Formula & Symmetry & Theory & Result \\
\hline
AmP & Fm-3m & r2SCAN & calculated band gap 0.00 eV \\
monoclinic ZnCu2SiSe2S2 & #5 & r2SCAN & gap slope with pressure 60.4 meV/GPa; calculated gap slope with log volume -4.81 eV; calculated least direct gap slope with log volume -4.81 eV; hydrostatic bulk modulus 79.7 GPa \\